{"formula": "GeC4", "sg": "#88", "xc": "r2SCAN", "remark": "without LO-TO splitting", "highest zone-center phonon [cm-1]": 1103}
{"formula": "ZrO2", "sg": "Pnma", "experiment": "ZrO2 (monoclinic, P21/c): highest zone-centre phonon = 757 cm⁻¹ (highest Raman-active mode, Raman spectroscopy)", "xc": "r2SCAN", "remark": "without LO-TO splitting", "highest zone-center phonon [cm-1]": 689}
{"formula": "NaBaLaCl6", "sg": "#143", "xc": "r2SCAN+rVV10", "remark": "without LO-TO splitting", "highest zone-center phonon [cm-1]": 235}
{"formula": "K2ZrAs2O6", "sg": "#166", "xc": "HSE06", "remark": "without LO-TO splitting", "highest zone-center phonon [cm-1]": 784}
{"formula": "ZnCl2", "sg": "I-42d", "xc": "r2SCAN+rVV10", "remark": "without LO-TO splitting", "highest zone-center phonon [cm-1]": 307}
{"formula": "NaPa3O8", "sg": "#65", "xc": "r2SCAN+rVV10", "remark": "without LO-TO splitting", "highest zone-center phonon [cm-1]": 674}
{"formula": "BaSrNCl", "sg": "#11", "xc": "r2SCAN+rVV10", "remark": "without LO-TO splitting", "highest zone-center phonon [cm-1]": 393}
{"formula": "KLa5Ti5O18", "sg": "#146", "xc": "r2SCAN", "remark": "without LO-TO splitting", "highest zone-center phonon [cm-1]": 806}
{"formula": "TiNF", "sg": "#57", "xc": "r2SCAN+rVV10", "remark": "without LO-TO splitting", "highest zone-center phonon [cm-1]": 860}
{"formula": "Cs2BiReO6", "sg": "#15", "xc": "r2SCAN", "remark": "without LO-TO splitting", "highest zone-center phonon [cm-1]": 994}
{"formula": "CdSiP2", "sg": "I-42d", "xc": "r2SCAN+rVV10", "remark": "without LO-TO splitting", "highest zone-center phonon [cm-1]": 483}
{"formula": "NaTlBa2Te4", "sg": "#121", "xc": "r2SCAN+rVV10", "remark": "without LO-TO splitting", "highest zone-center phonon [cm-1]": 150}